Zr4C2TeSe [P-6m2], (11-20) surface, 6.9 Å film | MACE-MPA-0 (machine-learned potential) | surface energy γ 1.54 J/m2
SrZnGa (11-20) surface [No. 194], film 6.8 angstroms in thickness | PBEsol | surface energy γ 0.97 J/m2
hexagonal InN, selenium-for-indium substitution, substituted fraction x = 1/24 | LDA | energy of substitution 3.80 eV
Fe12Pd3Pt [No. 229] | EAM (force field) | VRH shear modulus G 45.04 GPa | E_Hill 122.3 GPa | frequency of the highest optical mode at Γ in the computed cell 251.9 cm^-1 | ΔH_mix relative to Fe3Pt (Pm-3m) and Fe3Pd (Pm-3m) 7.891 meV per atom | ν_H 0.358